Computed values

compound	symmetry	system	theory	remark	result
Ca3Pd	Pnma	geometry optimized at the r²SCAN level, axis convention c < a < b	r2SCAN+SOC + Boltzmann transport with a constant mean free path	not checked against measurements	transverse Lorentz-force magnetoresistance Δρ/ρ (mean over three axes, B × MFP = 100 T nm) 6.3 %; transverse Lorentz-force magnetoresistance Δρ/ρ (mean over three axes, B × MFP = 1000 T nm) 130 %; longitudinal orbital MR (three-axis average, field × mean free path = 100 T nm) 2.9 %; longitudinal orbital MR (three-axis average, field × mean free path = 1000 T nm) 37 %
O in place of one Si atom 6.1 Å below the Si-terminated CoSi2(111) surface	-	O relaxes off the site	r2SCAN+rVV10 on rescaled rev-vdW-DF2 geometries	the same calculation in rev-vdW-DF2 missed its lab check on pure metals; the thin clean slab is slightly more stable with its upper planes slid; in this small cell a structure with slid planes lies lower	ΔE for host + H2O(g) → host with O replacing one Si + H2(g) + Si(s) 3.11 eV
amorphous InGaZnO4 with 6.9 OH per nm²	-	In atom (bonded to 3 Cl, and to 2 O of the surface) of intact adsorbed InCl3, coverage 0.86 per nm²	r2SCAN on r2SCAN+rVV10 geometries	one small patch, and a learned potential made the glass; the surface is metastable, as it has a lower form; partly dissociated, with a bond stretched by over 18%; a bond of the surface opens	Bader effective charge of indium in the ground state 1.77 e; final-state partial charge on In from Bader analysis, including the charge of the core hole 2.17 e; core-hole-induced increase in the adsorbate's Bader electron count (overestimates CT) 0.27
the gas-phase ion-pair formation e⁻ + CF3CHO → CF3CO⁺ + H⁻ + e⁻	-	parent molecule: trifluoroacetaldehyde	r2SCAN-D4//ωB97X-D3(BJ)	not checked against measurements	Eth (thermochemical, 0 K) 11.79 eV
vitreous TiO2	-	one H2O molecule	transition-state theory on rev-vdW-DF2 on r2SCAN+rVV10 geometries	not checked against measurements; a learned potential made the glass; may hold only below about 10^1 Pa; for the intact gas, which may also react with the glass; uncertain by an order of magnitude or more; a real film may be far more permeable; in some cells the gas reacts beyond the saddle, or a lower path may be missing, or the gas only turns or shifts at the saddle	log10 permeability in mol/(m s Pa) at 25 °C (dilute-gas limit, median of 5 cells) -44.0
neutral S atom interacting with a neutral Pt atom in vacuum	-	lowest electronic state found, relative to the separated-atom limit	scalar-relativistic r2SCAN	not checked against measurements; lacks spin-orbit coupling, which matters here	interatomic potential energy U(r) at r = 1.6 Å 1.125 eV; interatomic potential energy U(r) at r = 1.8 Å -3.580 eV; interatomic potential energy U(r) at r = 2 Å -4.729 eV
neutral O atom interacting with a neutral In atom in vacuum	-	lowest electronic state found, relative to the separated-atom limit	scalar-relativistic ωB97M-V	not checked against measurements	interatomic potential energy U(r) at r = 1.1 Å 36.41 eV; interatomic potential energy U(r) at r = 1.2 Å 20.77 eV; interatomic potential energy U(r) at r = 1.3 Å 10.71 eV; interatomic potential energy U(r) at r = 1.4 Å 4.408 eV; interatomic potential energy U(r) at r = 1.5 Å 0.600 eV; interatomic potential energy U(r) at r = 1.6 Å -1.589 eV
Si	-	substitutional Cr atom, charge -1, spin 3/2, about C3v symmetry, nucleus: Si with 4 Si at 2.36 Å, 3.84 Å from the atom with the most spin, mean of 6 alike	DD-PBE0 on HSE06 geometries	-	spin-up minus spin-down electron count in the atom's Voronoi cell -0.004 electrons
silver at the coincidence-lattice interface of copper (111) with the oxygen-terminated (0001) face of α-quartz SiO2	-	Γ = 1/0.66 atoms/nm², 4:1 interface supercell, twisted by 0°, SiO2 lattice strained 2.8% and 2.8%	DFT-PBEsol	not checked against measurements; an idealized interface, with no sites tried inside the SiO2	segregation energy at the most stable site, relative to a substitutional site in bulk Cu (negative = favorable segregation) -0.25 eV
threefold-coordinated Ge atom with one dangling bond and three Ge neighbours, near the interface between SiO2 and Ge(001)	-	0.7 Å into the Ge from interface 1, total charge +1, reaction: Ge-H + H on an anion → bare Ge + H2	r2SCAN + transition-state theory with a kT/h prefactor	one path at one site in one model; not checked against measurements	log10 kr (s⁻¹, ZPE-corrected, T = 125 °C) 9.8; log10 kr (s⁻¹, ZPE-corrected, T = 400 °C) 11.3
single copper adatom on Co(0001) whose surface layer is a quarter Ti	-	-	r2SCAN+rVV10	this method missed its lab check on metal adatoms; the added element's arrangement is assumed	energy change on adsorbing an isolated atom on the surface (negative if bound) -3.856 eV
amorphous phase of In-Ga-Zn-O with 3:1:2 cation stoichiometry	-	O atom (bonded to 3 In and 1 Zn; 3.11 Å from the defect) at an O vacancy holding one H (charge +1; as H on metal; the missing O was bonded to 2 In and 1 Ga; nearest metals In at 2.0 Å, In at 2.4 Å, Ga at 2.4 Å, Ga at 3.2 Å and Zn at 3.5 Å)	HSE06 on r2SCAN geometries	such values missed their lab check; a learned potential made the glass	C_Q (e²qQ/h) of ¹⁷O 4.39 MHz
low quartz (SiO2)	-	H interstitial defect complexed with substitutional B on the Si site, charge +1, spin 1/2, about C1 symmetry, nucleus: O with 1 B at 1.37 Å and 1 Si at 1.63 Å, 2.38 Å from the atom with the most spin	DFT-HSE06	HSE06, which gave the structure, may spread the hole too far	¹⁷O A-tensor eigenvalue of smallest magnitude 1.50 MHz; intermediate-magnitude principal value of the ¹⁷O hyperfine tensor 2.69 MHz; largest-magnitude principal value of the ¹⁷O hyperfine tensor -10.9 MHz; core spin-polarisation contribution to A_iso(¹⁷O) 3.46 MHz
(10-10) surface of AlN with one NH2 group bound to each outermost aluminum atom and one hydrogen atom to each outermost nitrogen atom	-	C atom (in C4H10AlO; bonded to 3 H and C; one of 2 alike) of the adsorbed product of the step N-H* + AlMe2(OiPr) → N-AlMe(OiPr)* + CH4, at a coverage of 1.08/nm²	HSE06 ΔSCF on r2SCAN+rVV10 geometries	its lab check passed, but had no case like this; the product may have lower forms	C 1s XPS binding energy referred to the vacuum level of the surface before adsorption and calibrated to a single measured peak 289.29 eV
gaseous Ru(PH3)	-	name: (phosphine)ruthenium	B2GP-PLYP-D3(BJ)//ωB97X-D3(BJ)	not checked against measurements; a species has a lower, rearranged form; a ground state's spin is unsure	electron affinity (adiabatic) 0.59 eV
perovskite BaTiO3 supercell of 8 formula units with 1 Ba replaced by Ti and another 1 Ba removed	-	most stable configuration found, stress-free, Pm symmetry, pseudocubic setting (a ≤ b ≤ c)	DFT (LDA)	the same calculation in r2SCAN+rVV10 missed its lab check; the cell is polar, so this may be a frozen ferroelectric's response	wavenumber of the soft transverse optical phonon polarised along a 81 1/cm; soft-mode frequency ωs in the b direction 200 1/cm; soft-mode frequency along the c axis 172 1/cm; a-axis soft-mode contribution normalized to the a-axis ionic dielectric constant 0.31; soft-mode fraction of the ionic dielectric constant along b 0.23; ratio of the soft-mode dielectric strength to the ionic permittivity along c 0.12